Computed values

Q: What does GFN1-xTB (tight binding) give for SiGe₃ [P3m1, trigonal] ((0001)-plane biaxial strain: -1.5%)?
A: The energy relative to the unstrained cell is 5.335 meV/atom and the mean in-plane stress, positive in tension is -2.440 GPa.

Q: What does r2SCAN give for HfZr₃O₈ [P-4m2, tetragonal]?
A: The calculated band gap is 4.68 eV.